| compound | symmetry | system | functional | remark | result |
|---|---|---|---|---|---|
| Ru₃IrO₈ | Immm | dilute Al impurity | r2SCAN | it replaces Ru; with a chemical potential of -1.38 eV for the replaced atom | solution energy E_sol (elemental solute reference) -6.01 eV |
| (001) paracostibite CoSbS surface | - | outermost layer S, subsurface Co | r2SCAN | - | outward displacement of the outermost S atoms relative to the slab centre -0.09 Å |